Calculated properties

BeO$_{3}$Si in Ibca, No. 73 by DFT-HSE06 => theoretical E$_{gap}$ 7.58 eV
CdCl$_{5}$Cs$_{3}$ in I4/mcm, No. 140 by DFT-HSE06 => theoretical E$_{gap}$ 4.98 eV
F$_{6}$OsPb in P-1, No. 2 by DFT-r2SCAN => theoretical E$_{gap}$ 0.80 eV
Si$_{3}$Ta$_{4}$V in I4/mcm, No. 140 by DFT-PBE => theoretical E$_{gap}$ 0.00 eV
Ba$_{3}$S$_{5}$Zn$_{2}$ in P2$_{1}$/m, No. 11 by DFT-r2SCAN => density 4.43 g/cm³, E$_{hull}$ (compound itself excluded from the hull) 39 meV/atom, cohesive energy (E$_{coh}$) 4.20 eV atom⁻¹
BeF$_{3}$Tl in P-62m, No. 189 by DFT-HSE06 => theoretical E$_{gap}$ 5.36 eV
Br$_{2}$Se$_{3}$ in C2/m, No. 12 by rev-vdW-DF2 => density 3.97 g/cm³
BFO in Cmc2$_{1}$, No. 36 by DFT-HSE06 => theoretical E$_{gap}$ 9.05 eV
CsO$_{3}$Pt$_{2}$ in P-3m1, No. 164 by DFT-r2SCAN => r2SCAN-calculated ε$_{inf}$ 5.58
BeCdTe$_{2}$ in I-42d, No. 122 by DFT-HSE06 => theoretical minimum vertical gap between the valence and conduction bands 2.67 eV
BiNbO4 in I41/amd by r2SCAN+rVV10 => density 6.52 g/cm³, E$_{hull}$ (compound itself excluded from the hull) 149 meV/atom, cohesive energy (E$_{coh}$) 5.66 eV atom⁻¹ [measured: BiNbO4 (phase not stated): density 7.297 g/cm³ (from XRD lattice parameters)]
Eu$_{2}$RhRuSi$_{2}$ in P-4m2, No. 115 by r2SCAN+U => valence energy difference E(3+) − E(2+) 0.52 eV per ion, relative volume decrease for the 2+ → 3+ valence transition 9.0 %
Cs4PdTe2 in R-3m by r2SCAN+rVV10 => enthalpy of formation -0.99 eV atom⁻¹
BNb$_{5}$Si$_{3}$ in P6$_{3}$/mcm, No. 193 by DFT-PBE => enthalpy of formation -0.71 eV atom⁻¹
Sr2GaSbO6 in C2/m by DFT-r2SCAN => density 6.30 g/cm³, cohesive energy (E$_{coh}$) 5.07 eV atom⁻¹ [measured: Sr2GaSbO6 (tetragonal, I4/m): density 6.22 g/cm³]
Rb2NaCuCl6 in Fm-3m by DFT-HSE06 => average volume per atom 26.5 Å³/atom
AgIn$_{2}$LiSe$_{4}$ in I-4, No. 82 by DFT-r2SCAN => r2SCAN-calculated ε$_{inf}$ 6.43
Bi2Mn2S5 in R-3m by DFT-HSE06 => magnetic moment per atom 0.00 μB/atom
Rb3Mn2F7 in I4/mmm by r2SCAN+U+rVV10 => enthalpy of formation -3.03 eV atom⁻¹
CoO$_{4}$Sb in I4$_{1}$md, No. 109, spin-restricted by r2SCAN+U => average volume per atom 10.2 Å³/atom
Br$_{12}$Cs$_{4}$Mn$_{3}$ in R-3m, No. 166 by r2SCAN+U => density 4.28 g/cm³, E$_{hull}$ (compound itself excluded from the hull) 32 meV/atom, N(E$_{F}$) 0.35 per eV per atom
K2CoO3 in Cmcm by DFT-r2SCAN => theoretical minimum vertical gap between the valence and conduction bands 1.30 eV
BaMn2Cu2As3 in P-4m2 by DFT-r2SCAN => average volume per atom 20.2 Å³/atom
Cu$_{2}$S$_{4}$W in I-42m, No. 121 by DFT-PBE => magnetic moment per atom 0.00 μB/atom
NaPdPtZn$_{3}$ in C222$_{1}$, No. 20 by DFT-r2SCAN => rigidity modulus 24 GPa, E-modulus 65 GPa
AgCuGa$_{2}$Se$_{2}$Te$_{2}$ in C2, No. 5 by r2SCAN+rVV10 => enthalpy of formation -0.40 eV atom⁻¹
Fe$_{5}$N$_{4}$Pd in P-4m2, No. 115 by DFT-r2SCAN => theoretical E$_{gap}$ 0.00 eV
BMn$_{4}$Y in P6/mmm, No. 191 by DFT-r2SCAN => enthalpy of formation -0.15 eV atom⁻¹
CrF$_{3}$In in P4/mmm, No. 123 by r2SCAN+U => maximum local moment m$_{max}$ 3.12 Bohr magnetons, volume magnetization μ$_{0M}$ 0.00 T, E(lowest non-FM order) − E(FM) -24 meV per magnetic atom
Mn2PdAu2 in I4/mmm by DFT-r2SCAN => density 12.57 g/cm³, E$_{hull}$ (compound itself excluded from the hull) 28 meV/atom, cohesive energy (E$_{coh}$) 3.85 eV atom⁻¹, N(E$_{F}$) 0.35 per eV per atom
Li$_{2}$O$_{5}$SiTi in P-1, No. 2 by DFT-r2SCAN => bulk elastic modulus 72 GPa
spinel ZnFe2O4 in Fd-3m, double counting: following, kelvin: 600 by PBEsol+DMFT at 600 K, paramagnetic => theoretical energy gap of the paramagnetic state from dynamical mean-field theory 4.2 eV, largest long-lived local moment of the paramagnet along a single axis from dynamical mean-field theory 4.7 Bohr magnetons, maximum root-mean-square z component of the instantaneous local moment in DMFT 4.75 Bohr magnetons [measured: ZnFe2O4 (Fd-3m): optical gap 1.9 eV]